First-principles data

* triclinic Cs2P2Se6Zn (P-1), iodine atom occupying a selenium lattice site (ISe) (site 1 of 6), site fraction 1/24: HSE06 theoretical max. energy gap near EF 1.348 eV, theoretical electronic gap between occupied and empty levels 1.057 eV, M_tot per cell 1 μB, largest atomic spin magnetic moment 0.260 μB